{"compound": "CuAu-ordered GaAlAs₂", "space_group": "P4̄m2, #115", "system": "Pt_Al center, ordered alloy, at the chemical-potential limit that minimizes the defect formation energy, μ_Pt = -1.24 eV and μ_Al = -0.98 eV referenced to the elements", "method": "r2SCAN with HSE06 band edges", "remark": "not checked against measurements", "formation energy with the Fermi level at midgap [eV]": 2.71}
{"compound": "zinc-blende indium arsenide", "space_group": "F4̄3m, #216", "system": "Cu_In center, each chemical potential set to the energy per atom of the pure element", "method": "r2SCAN+rVV10 with HSE06 band edges", "remark": "not checked against measurements", "formation energy with the Fermi level at midgap [eV]": 2.07, "stable charge state q at midgap EF [e]": -1}
{"compound": "periclase (magnesium oxide)", "system": "H_O center, each chemical potential set to the energy per atom of the pure element", "method": "r2SCAN with HSE06 band edges", "remark": "not checked against measurements", "formation energy with the Fermi level at midgap [eV]": 5.03, "stable charge state q at midgap EF [e]": 1}
{"compound": "HfZrO4", "space_group": "Cmmm", "system": "Ti on Hf's site, with the pure elements as reservoirs", "method": "r2SCAN with HSE06 band edges", "remark": "not checked against measurements", "formation energy with the Fermi level at midgap [eV]": 1.68, "stable charge state q at midgap EF [e]": 0.00}
{"compound": "zinc-blende gallium antimonide", "space_group": "F4̄3m, #216", "system": "Mg_Ga center, each chemical potential set to the energy per atom of the pure element", "method": "HSE06 hybrid DFT", "remark": "an unsure finite-size correction; not checked against measurements", "formation energy with the Fermi level at midgap [eV]": 0.11, "stable charge state q at midgap EF [e]": -1, "defect formation energy at the valence band maximum (q = -1) [eV]": 0.55}
{"compound": "zinc-blende GeSi", "system": "Y_Ge center, each chemical potential set to the energy per atom of the pure element", "method": "HSE06 hybrid DFT", "remark": "a hybrid suits this metal reservoir poorly; not checked against measurements", "formation energy with the Fermi level at midgap [eV]": 2.13, "stable charge state q at midgap EF [e]": -1, "defect formation energy at the valence band maximum (q = -1) [eV]": 2.67}
{"compound": "2H-molybdenum diselenide", "system": "Cl_Se center, each chemical potential set to the energy per atom of the pure element", "method": "HSE06 hybrid DFT", "remark": "not checked against measurements", "formation energy with the Fermi level at midgap [eV]": 0.78, "stable charge state q at midgap EF [e]": 1, "defect formation energy at the valence band maximum (q = +1) [eV]": 0.07, "defect formation energy at the valence band maximum (q = -1) [eV]": 2.37}
{"compound": "alpha-tin monoxide", "system": "Ge_Sn center, each chemical potential set to the energy per atom of the pure element", "method": "rev-vdW-DF2 with HSE06 band edges", "remark": "an unsure finite-size correction; not checked against measurements", "formation energy with the Fermi level at midgap [eV]": 0.40, "stable charge state q at midgap EF [e]": 0.00}
{"compound": "3C-silicon carbide", "space_group": "F4̄3m, #216", "system": "Cl_C center, each chemical potential set to the energy per atom of the pure element", "method": "rev-vdW-DF2 with HSE06 band edges", "remark": "not converged with the cell's size; an unsure finite-size correction; not checked against measurements", "formation energy with the Fermi level at midgap [eV]": 3.19, "stable charge state q at midgap EF [e]": 3}
{"compound": "anatase (titanium dioxide)", "system": "Ag_Ti center, each chemical potential set to the energy per atom of the pure element", "method": "r2SCAN with HSE06 band edges", "remark": "not checked against measurements", "formation energy with the Fermi level at midgap [eV]": 11.85, "stable charge state q at midgap EF [e]": -1}
{"compound": "2H-tungsten diselenide", "system": "Cᵢ center, each chemical potential set to the energy per atom of the pure element", "method": "rev-vdW-DF2 with HSE06 band edges", "remark": "a lower state may be missing; not checked against measurements", "formation energy with the Fermi level at midgap [eV]": 3.28, "stable charge state q at midgap EF [e]": 0.00}
{"compound": "cubic ceria", "system": "As_O center, each chemical potential set to the energy per atom of the pure element", "method": "r2SCAN with HSE06 band edges", "remark": "an unsure finite-size correction; not checked against measurements", "formation energy with the Fermi level at midgap [eV]": 4.28, "stable charge state q at midgap EF [e]": 5}
{"compound": "cubic perovskite strontium titanate", "system": "N_O center, each chemical potential set to the energy per atom of the pure element", "method": "HSE06 hybrid DFT", "remark": "not checked against measurements", "formation energy with the Fermi level at midgap [eV]": 5.00, "stable charge state q at midgap EF [e]": -1, "defect formation energy at the valence band maximum (q = +3) [eV]": 0.59, "defect formation energy at the valence band maximum (q = +2) [eV]": 1.72, "defect formation energy at the valence band maximum (q = -1) [eV]": 6.67}
{"compound": "BN", "space_group": "F-43m", "system": "interstitial W, with the pure elements as reservoirs", "method": "r2SCAN with HSE06 band edges", "remark": "a lower state may be missing; not converged with the cell's size; not checked against measurements", "formation energy with the Fermi level at midgap [eV]": 19.52, "stable charge state q at midgap EF [e]": 0.00}
{"compound": "tetragonal perovskite barium titanate", "system": "Ru_Ti center, each chemical potential set to the energy per atom of the pure element", "method": "r2SCAN with HSE06 band edges", "remark": "the perfect host is probably unstable at 0 K; not checked against measurements", "formation energy with the Fermi level at midgap [eV]": 6.44, "stable charge state q at midgap EF [e]": 1}
{"compound": "diamond cubic silicon", "space_group": "Fd3̄m, #227", "system": "P_Si center, each chemical potential set to the energy per atom of the pure element", "method": "r2SCAN with HSE06 band edges", "remark": "not checked against measurements", "formation energy with the Fermi level at midgap [eV]": -0.10, "stable charge state q at midgap EF [e]": 1}
{"compound": "2H-WS2", "space_group": "P63/mmc", "system": "Si on W's site, with the pure elements as reservoirs", "method": "r2SCAN+rVV10 with HSE06 band edges", "remark": "not checked against measurements", "formation energy with the Fermi level at midgap [eV]": 3.94, "stable charge state q at midgap EF [e]": -1}
{"compound": "β-molybdenum disilicide", "space_group": "P6₂22, #180", "system": "Se_Si center, each chemical potential set to the energy per atom of the pure element", "method": "HSE06 hybrid DFT", "remark": "an unsure finite-size correction; not checked against measurements", "formation energy with the Fermi level at midgap [eV]": 3.37, "stable charge state q at midgap EF [e]": 2, "defect formation energy at the valence band maximum (q = +2) [eV]": 2.83, "defect formation energy at the valence band maximum (q = +1) [eV]": 3.10, "defect formation energy at the valence band maximum (q = 0) [eV]": 3.38}
{"compound": "alpha-Al2O3", "space_group": "R-3c", "system": "Hf on Al's site, with the pure elements as reservoirs", "method": "HSE06 hybrid DFT", "remark": "a hybrid suits this metal reservoir poorly; not checked against measurements", "formation energy with the Fermi level at midgap [eV]": 0.75, "stable charge state q at midgap EF [e]": 1, "defect formation energy at the valence band maximum (q = +1) [eV]": -3.31, "defect formation energy at the valence band maximum (q = 0) [eV]": 3.45, "defect formation energy at the valence band maximum (q = -1) [eV]": 10.84, "defect formation energy at the valence band maximum (q = -3) [eV]": 26.70}
{"compound": "C", "space_group": "Fd-3m", "system": "interstitial Co, with the pure elements as reservoirs", "method": "rev-vdW-DF2 with HSE06 band edges", "remark": "a lower state may be missing; not checked against measurements", "formation energy with the Fermi level at midgap [eV]": 14.48, "stable charge state q at midgap EF [e]": 0.00}
{"compound": "cristobalite-like germanium diselenide", "space_group": "I4̄2d, #122", "system": "Zr_Ge center, each chemical potential set to the energy per atom of the pure element", "method": "HSE06 hybrid DFT", "remark": "a hybrid suits this metal reservoir poorly; not checked against measurements", "formation energy with the Fermi level at midgap [eV]": -2.19, "stable charge state q at midgap EF [e]": 0.00, "defect formation energy at the valence band maximum (q = 0) [eV]": -2.19, "defect formation energy at the valence band maximum (q = -2) [eV]": 1.47}
{"compound": "rhombohedral indium gallium zinc oxide", "space_group": "R3m, #160", "system": "Bi_Zn center, each chemical potential set to the energy per atom of the pure element", "method": "HSE06 hybrid DFT", "remark": "not checked against measurements", "formation energy with the Fermi level at midgap [eV]": 1.47, "stable charge state q at midgap EF [e]": 1, "defect formation energy at the valence band maximum (q = +3) [eV]": -2.06, "defect formation energy at the valence band maximum (q = +2) [eV]": -1.17, "defect formation energy at the valence band maximum (q = +1) [eV]": -0.05}
{"compound": "alpha-tellurium dioxide", "system": "Cuᵢ center, each chemical potential set to the energy per atom of the pure element", "method": "r2SCAN with HSE06 band edges", "remark": "a lower state may be missing; not checked against measurements", "formation energy with the Fermi level at midgap [eV]": 1.24, "stable charge state q at midgap EF [e]": 1}
{"compound": "monoclinic ZrO2", "space_group": "P21/c", "system": "interstitial Pd, with the pure elements as reservoirs", "method": "HSE06 hybrid DFT", "remark": "a lower state may be missing; a hybrid suits this metal reservoir poorly; not checked against measurements", "formation energy with the Fermi level at midgap [eV]": 2.77, "stable charge state q at midgap EF [e]": 2, "defect formation energy at the valence band maximum (q = +4) [eV]": -3.25, "defect formation energy at the valence band maximum (q = +2) [eV]": -2.50, "defect formation energy at the valence band maximum (q = +1) [eV]": 0.60, "defect formation energy at the valence band maximum (q = 0) [eV]": 3.73}